Simulation summary

Q: What does PBEsol+DMFT give for Co2NiCu in P21/m?
A: The maximum PM-phase persistent d-shell moment is 0.975 Bohr magnetons, the largest unscreened (instantaneous) d-shell local moment is 1.632 Bohr magnetons and the quasiparticle mass renormalization is 2.413.

Task: estimate the v2-sregTM result for CuAlC4N4 in P-43m (remark: doubtful).
Answer: orientationally averaged effective hole mass (harmonic average) 5.592 m0

Q: What does optB88-vdW give for C10H7Sb3 in P-1 (remark: doubtful: it includes the strain energy of another functional's geometry)?
A: The formation energy per atom is 0.4 eV atom⁻¹.

Task: estimate the r²SCAN result for Mg2ZnHgSe4 in Cm (uniaxial strain ε = +2% along [100]).
Answer: calculated lowest direct band-gap energy E_dir 1.426 eV

Task: estimate the DFT-LDA result for Mn2SnSe4 in I-42m.
Answer: electron band mass 0.68 m0

Q: What does PET-OMAD-S (machine-learned potential) give for Ca6MoWO12 in R-3 (uniaxial strain ε = +3% along [11-20])?
A: The E(ε) − E(0) is 5.307 meV per atom and the uniaxial normal stress (compression negative) is 4.216 GPa.

Q: What does GGA-PBEsol give for Pd2CuSn in Fm-3m (external pressure of 4 GPa)?
A: The N(E) within ~0.2 eV of EF is 0.376 states/eV per atom and the mean Fermi velocity ⟨vF⟩ is 9.282 10⁵ m/s.

Task: estimate the GGA-PBEsol result for Ag3ZrSe4 in Pc.
Answer: V/N 25 Å3/atom